Computed values

Ti at the fcc Cu Σ19(331)[1-10] symmetric tilt grain boundary, substituted for Cu where the boundary is most open, one solute atom per 1.11 nm² of grain boundary
functional: DFT (r2SCAN)
remark: this method missed its lab check
solute binding energy relative to a substitutional site in bulk Cu, negative if bound: -0.22 eV